DFT results

intermetallic FeNi4Cd3 (P4/mmm, No. 123), at the lattice parameters of FeNi4Zn3 | GGA-PBEsol | density of states within about 0.2 eV of the Fermi level 0.546 states/eV per atom | spin polarisation near the Fermi level -29.84 % | largest spin moment on one atom 2.377 μB
In2GaTe2S (P4mm, No. 99), P = 4 GPa | rev-vdW-DF2 | density of states within about 0.2 eV of the Fermi level 0.403 states/eV per atom
intermetallic MgScAl6 (P4/mmm, No. 123) | WC | density of states within about 0.2 eV of the Fermi level 0.407 states/eV per atom
intermetallic Y3Ru2Zn4 (C2/m, No. 12), (001) biaxial strain, ε∥ = +3%, ε⊥ = 0 | HSE06 | density of states within about 0.2 eV of the Fermi level 0.491 states/eV per atom | energy relative to the unstrained cell 19.27 meV/atom | mean in-plane stress, positive in tension 4.832 GPa
intermetallic Pt5Cu (Cmmm, No. 65) | WC | density of states within about 0.2 eV of the Fermi level 1.021 states/eV per atom
Hf2TiSe3Te3 (Cm) | HSE06 | density of states within about 0.2 eV of the Fermi level 0.088 states/eV per atom
Cu2HgPbS2Te2 (Fmm2) | r²SCAN | density of states within about 0.2 eV of the Fermi level 0.352 states/eV per atom
CrSi (P213) | AM05 | density of states within about 0.2 eV of the Fermi level 1.034 states/eV per atom
BaZrN2 (barium zirconium nitride) (R-3m, No. 166), ε_biax = +1.6% in the (10-10) plane | GGA-PBEsol (remark: doubtful: the average over energy may be far from the value at the Fermi level itself, and can even change the other way) | density of states within about 0.2 eV of the Fermi level 0.186 states/eV per atom
Sr4Au3Sb (strontium gold antimonide) (I4/mmm, No. 139), ε_biax = -1% in the (001) plane | HSE06 | density of states within about 0.2 eV of the Fermi level 0.463 states/eV per atom | energy relative to the unstrained cell 1.483 meV/atom | mean in-plane stress, positive in tension -0.848 GPa
intermetallic Pt3AgGa2 (P4/mmm, No. 123) | GAM (remark: doubtful: it relaxed to a cell whose proportions differ from the given one's by over 8%) | density of states within about 0.2 eV of the Fermi level 0.372 states/eV per atom
Ca3Ag2Sn (P4/mmm) | GGA-PBEsol | density of states within about 0.2 eV of the Fermi level 0.521 states/eV per atom | Young's modulus (Hill average) 60.72 GPa | elastic constant C13 36.04 GPa | elastic constant C44 33.97 GPa
CaEuFe4Si4 (Cmmm), -3% biaxial strain in the (010) plane | AM05+U | density of states within about 0.2 eV of the Fermi level 0.923 states/eV per atom | spin polarisation near the Fermi level -41.69 % | largest spin moment on one atom 6.641 μB
Ta9Ir (C2/m), -1% uniaxial strain along [010] | N12 | density of states within about 0.2 eV of the Fermi level 0.919 states/eV per atom
intermetallic Mn3CoNi4 (I4/mmm, No. 139) | r²SCAN | density of states within about 0.2 eV of the Fermi level 0.666 states/eV per atom | spin polarisation near the Fermi level -20.25 % | largest spin moment on one atom 3.409 μB
Hf2Nb3Te4 (hafnium niobium telluride) (Cm, No. 8), [001]–[010] shear strain: +3.6% | HISS | density of states within about 0.2 eV of the Fermi level 0.297 states/eV per atom